Simulation summary

hybrid DFT (HSE06) gives BaLaSi2Zn2 (P-3m1, trigonal) a heat of formation of -0.56 eV per atom.
DFT (PBEsol) gives MgBe2Zn2Te5 (R3m) a heat of formation of -0.42 eV per atom.
RPA@r2SCAN gives NbNi4V3 (I4mm, tetragonal) a heat of formation of -0.13 eV per atom.
SCAN predicts that Ga2AlBP4 (P3m1) (remark: doubtful: it includes the strain energy of another functional's geometry) has a heat of formation of -0.32 eV per atom.
r2SCAN+D3(BJ) predicts that Ag2HgS2Se2Sn (C2, monoclinic) has a heat of formation of -0.31 eV per atom.
hybrid DFT (HSE06) predicts that Al2CoGa (Cmcm, orthorhombic) has a heat of formation of -0.19 eV per atom.
r2SCAN+rVV10 gives GeO8Sc4 (C2/m, monoclinic) a heat of formation of -3.34 eV per atom.
MACE-MPA-0 (machine-learned potential) gives GaIr2Zn (P4/mmm, tetragonal) a heat of formation of -0.33 eV per atom.
PET-OMat-S (machine-learned potential) predicts that CLu8Si5 (I-4, tetragonal) has a heat of formation of -0.57 eV per atom.
vdW-DF-cx predicts that CaCu2Sr (Amm2, orthorhombic) (remark: doubtful: it includes the strain energy of another functional's geometry) has a heat of formation of -0.08 eV per atom.
AM05 predicts that BiCuHfS4 (Imma) (remark: doubtful: it includes the strain energy of another functional's geometry) has a heat of formation of -0.78 eV per atom.
mBEEF gives CuLa2Pd (Amm2, orthorhombic) (remark: doubtful: it includes the strain energy of another functional's geometry) a heat of formation of -0.56 eV per atom.
BEEF-vdW gives AlGaTa6 (Pm-3, cubic) a heat of formation of -0.09 eV per atom.
DFT (LDA) predicts that LiBSiS4 (I-4) has a heat of formation of -0.85 eV per atom.
DFT (PBEsol) gives GeIrPtSi (Pmc2_1, orthorhombic) a heat of formation of -0.62 eV per atom.
DFT (r2SCAN) gives B6GaHf2 (P6/mmm, hexagonal) a heat of formation of -0.46 eV per atom.